Simulation summary

With r2SCAN, we obtain for BaCaCu2Zn2 (P-3m1) a reflection dip wavelength λ_dip of 630 nm and a R at the reflectance dip of 63 %.